First-principles data

Compound	Symmetry	Functional	Remark	Result
monoclinic Na₃Ce₂ZrSe₆	C2/m, No. 12	r2SCAN+rVV10	-	valence-band separation E_v1 − E_v2 within the VBM spin channel 0.21 eV
rhombohedral NiMn₃O₈	R-3m, No. 166	r2SCAN+U+rVV10	-	bulk/shear modulus ratio 1.51; speed of longitudinal sound waves 5.66 km/s; speed of sound (transverse waves) 3.35 km/s; Debye-averaged speed of sound 3.71 km/s; θ_D 508 K; minimum lattice thermal conductivity 1.5 W/m-K
monoclinic Nb₂MoS₆	C2/m, No. 12	HSE06	-	theoretical bandgap 0.00 eV
monoclinic C₁₃H₂₄N₂O	P2/c, No. 13	r2SCAN+rVV10	-	energy spacing of the two uppermost valence bands 0.00 eV
hexagonal Sc₆IrP₂	P-62m, No. 189	r²SCAN	-	ε′(633 nm) -3.0; imaginary part of the relative permittivity at 633 nm 13
monoclinic Rb₂YPuTe₄	P2/m, No. 10	r2SCAN+rVV10	-	electron effective mass for density of states calculations 13 m_e; effective density of states in the conduction band at room temperature 1.1e+21 per cm³; separation between the lowest conduction band and the next one of the same spin 0.03 eV; m_h* 0.70 m_e; m_h* (DOS) 0.93 m_e; 300 K effective density of valence-band states N_V 2.2e+19 per cm³
trigonal CsLiSbCl₆	P312, No. 149	r2SCAN+rVV10	-	average Cs Bader charge 0.90 e; average Li Bader charge 0.91 e; average Sb Bader charge 1.97 e; average Cl Bader charge -0.63 e
orthorhombic Ti₄Mo₃Zn	Pmmm, No. 47	r²SCAN	metallic, and in good metals electrons carry most of the heat	bulk/shear modulus ratio 3.66; speed of longitudinal sound waves 5.50 km/s; speed of sound (transverse waves) 2.46 km/s; Debye-averaged speed of sound 2.78 km/s; θ_D 331 K; minimum lattice thermal conductivity 0.93 W/m-K
MnIr4CuGa2	P4/mmm	r²SCAN	-	average atomic basin volume of manganese from Bader analysis 9.0 Å3; average atomic basin volume of iridium from Bader analysis 17.5 Å3; average atomic basin volume of copper from Bader analysis 9.6 Å3; average atomic basin volume of gallium from Bader analysis 9.8 Å3
Ca2IrPt3Al4	P-4m2	r²SCAN	-	interband ε_2 at 3 eV 7.4; interband ε_2 at 5 eV 5.5
tetragonal Ta₃B₂	P4/mbm, No. 127	r²SCAN	-	5d orbital population per Ta atom (occupied states) 3.9; centre of gravity of the occupied Ta 5d states with respect to the Fermi energy -2.66 eV; 2p orbital population per B atom (occupied states) 2.6; centre of gravity of the occupied B 2p states with respect to the Fermi energy -3.70 eV
monoclinic Ag₄AlF₇	C2/m, No. 12	r²SCAN	-	effective mass of electrons 0.53 m_e